{"formula": "Si₂N₂O", "sg": "Cmc2₁", "case": "sinoite-type, c < b < a setting, (100)[001] shear, all other stress components relaxed", "xc": "DFT-r2SCAN", "remark": "on a coarse k-mesh that may miss the band edges", "E_g at σ_max(r2SCAN) [eV]": 4.06}
{"formula": "AlN", "sg": "P6₃mc", "case": "brittle cleavage along a (10-10) sheet of Si solutes occupying Al lattice sites, hexagonal wurtzite, silicon sheet concentration 1.62 atoms per nm² or 1 for every 4 primitive 2D cells, uncharged cell, split between atomic planes spaced 1.79 Å, each surface exposing both Al and N", "xc": "DFT-r2SCAN", "remark": "on a k-mesh that may miss the band edges", "calculated energy gap E_g with the separation across the cleavage plane rigidly increased by 0.25 Å [eV]": 0.00, "calculated energy gap E_g with the separation across the cleavage plane rigidly increased by 0.4 Å [eV]": 0.00, "calculated energy gap E_g with the separation across the cleavage plane rigidly increased by 0.45 Å [eV]": 0.00, "calculated energy gap E_g with the separation across the cleavage plane rigidly increased by 0.65 Å [eV]": 0.00, "calculated energy gap E_g with the separation across the cleavage plane rigidly increased by 0.9 Å [eV]": 0.00, "calculated energy gap E_g with the separation across the cleavage plane rigidly increased by 1.4 Å [eV]": 0.26}
{"formula": "SiC", "sg": "P6₃mc", "case": "wurtzite, (0001)[2-1-10] shear, all other stress components relaxed", "xc": "DFT-r2SCAN", "remark": "on a k-mesh that may miss the band edges", "calculated band gap at 38.5% shear strain [eV]": 0.00}